Crystal  Space group  experiment  Functional  Remark  Magnetization M [μB/atom]
NaNbS3  R-3  -  r²SCAN+rVV10  -  0.00
orthoferrite SmFeO3  Pnma  saturation moment per atom = 0.0082 μB (orthoferrite, in a saturating field, weak ferromagnetic moment of canted antiferromagnet)  DFT-HSE06  4f moments left out  0.00
MnVO3  Cc  -  r²SCAN+U  -  0.00
K2LiScF6  Fm-3m  -  DFT-PBE  -  0.00
KZn4P3  R-3m  -  r²SCAN+rVV10  -  0.00
NaCa2LaS4  Cmmm  -  r²SCAN+rVV10  -  0.00
MgV2O4  I41/a  -  r²SCAN+U  -  0.00
cubic lanthanum cobaltite  Pm-3m  LaCoO3 (phase not stated): saturation moment per atom = 0.12 μB (10 K, tensile-strained epitaxial film on LSAT(110), magnetization curve)  DFT-PBE  -  0.30
SrCo2SbO6  P312  -  r²SCAN+U  the magnetic order is undecided  0.30
Ge2SiO6  P2/m  -  r²SCAN+rVV10  -  0.00
TaICl3  Immm  -  r²SCAN+rVV10  -  0.00
Ga2Si4O11  P1  -  r²SCAN+rVV10  -  0.00
ordered Hg0.25Cd0.75Bi  P21  -  DFT-r2SCAN  -  0.00
Li4EuTe3  R-3m  -  DFT-PBE  -  0.88
LaOsIrSi  Cmcm  -  DFT-r2SCAN  -  0.00
TbMnCrO6  Cmcm  -  r²SCAN+U  4f moments left out  0.00